Calculated properties

With r²SCAN+rVV10 with HSE06 band edges, we obtain for TiAl3-type NbGa3(001) on an orthorhombic SrHfO3(010) substrate (remark: this method failed a lab check: a barrier's change between two metals on one substrate) an electron barrier of 1.91 eV and a hole barrier of 3.83 eV.
Calculations on L12 ThRh3(100) on a tetragonal InGaSb2(001) [zincblende (100)] substrate with r²SCAN+rVV10 with HSE06 band edges (remark: this method failed a lab check: a barrier's change between two metals on one substrate) yield an electron barrier of 0.07 eV and a hole barrier of 0.05 eV.
Calculations on Mg3La/SiGe(100) with r²SCAN with HSE06 band edges (remark: this method failed its lab check) yield an electron barrier of 0.51 eV and a hole barrier of 0.53 eV.
With r²SCAN+rVV10 with HSE06 band edges, we obtain for the Cu(111)/Sc2O3(110) (bixbyite structure) interface an electron barrier of 2.47 eV.
With r²SCAN with HSE06 band edges, we obtain for ScPd2Ga/3C-SiC(110) (remark: this method failed its lab check) an electron barrier of 0.94 eV and a hole barrier of 1.28 eV.
With r²SCAN with HSE06 band edges, we obtain for HfRh/GaN(000-1) (remark: this method failed its lab check) an electron barrier of 0.99 eV and a hole barrier of 2.16 eV.
With r²SCAN with HSE06 band edges, we obtain for Ta5Si3/Si(111), with Ga segregated at the interface (remark: this method failed its lab check) an electron barrier of 0.45 eV and a hole barrier of 0.67 eV.
Calculations on NiAs-type RhTe(10-10) on a cubic C(110) substrate with r²SCAN+rVV10 with HSE06 band edges (remark: this method failed a lab check: a barrier's change between two metals on one substrate) yield an electron barrier of 4.02 eV and a hole barrier of 1.28 eV.
Calculations on YRh/InAlP2(001) with r²SCAN with HSE06 band edges (remark: this method failed its lab check) yield an electron barrier of 0.81 eV and a hole barrier of 1.42 eV.
With r²SCAN with HSE06 band edges, we obtain for VIr/α-Ga2O3(0001) (remark: this method failed its lab check) an electron barrier of 0.72 eV and a hole barrier of 3.91 eV.
Calculations on the single-layer GeS/V(110) interface with r²SCAN+rVV10 with HSE06 band edges (remark: the sheet didn't stay whole; this method failed a lab check: a barrier's change between two contacts, against spectra) yield an electron barrier of 1.201 eV and a hole barrier of 1.198 eV.
With r²SCAN with HSE06 band edges, we obtain for Cu2Sb/Ge(100) (remark: this method failed its lab check) an electron barrier of 0.56 eV and a hole barrier of 0.09 eV.
Calculations on ReSi/Ge(100) with r²SCAN with HSE06 band edges yield an electron barrier of 0.71 eV and a hole barrier of -0.06 eV.
Calculations on Ca5Sb3/6H-SiC(000-1) with r²SCAN with HSE06 band edges (remark: this method failed its lab check) yield an electron barrier of 2.10 eV and a hole barrier of 0.81 eV.
Calculations on the Hf(0001)/ThO2(110) (fluorite structure) interface with r²SCAN+rVV10 with HSE06 band edges yield an electron barrier of 1.86 eV.
Calculations on ZrZn/BeTe(110) with r²SCAN with HSE06 band edges (remark: this method failed its lab check) yield an electron barrier of 1.32 eV and a hole barrier of 1.09 eV.
Calculations on orthorhombic Y3Ge5(011) on a tetragonal AlGaAs2(001) [zincblende (100)] substrate with r²SCAN+rVV10 with HSE06 band edges (remark: this method failed a lab check: a barrier's change between two metals on one substrate) yield an electron barrier of 1.27 eV and a hole barrier of 0.48 eV.
Calculations on Ca5Si3/Si(110), with B segregated at the interface with r²SCAN with HSE06 band edges (remark: this method failed its lab check) yield an electron barrier of 0.67 eV and a hole barrier of 0.45 eV.
With r²SCAN+rVV10 with HSE06 band edges, we obtain for P21/c MoO2(10-1) on Pm-3m RbAu(110) (remark: this method failed a lab check: a barrier's change between two metals on one substrate) an electron barrier of 0.14 eV and a hole barrier of 0.04 eV.
With r²SCAN with HSE06 band edges, we obtain for YSi/H-terminated diamond(110) (remark: this method failed its lab check) an electron barrier of 4.91 eV and a hole barrier of 0.38 eV.
Calculations on PtGe/AlGaN2(10-10) with r²SCAN with HSE06 band edges (remark: this method failed its lab check) yield an electron barrier of 2.07 eV and a hole barrier of 2.11 eV.
With r²SCAN with HSE06 band edges, we obtain for Na/4H-SiC(0001) (remark: this method failed its lab check) an electron barrier of 1.47 eV and a hole barrier of 1.67 eV.
Calculations on the Fe(110)/KCl(110) (rock salt structure) interface with r²SCAN+rVV10 with HSE06 band edges yield an electron barrier of 2.12 eV.
Calculations on Pm-3m LaSn3(110) on F-43m AlAs(110) with r²SCAN+rVV10 with HSE06 band edges (remark: this method failed a lab check: a barrier's change between two metals on one substrate) yield an electron barrier of 0.92 eV and a hole barrier of 1.06 eV.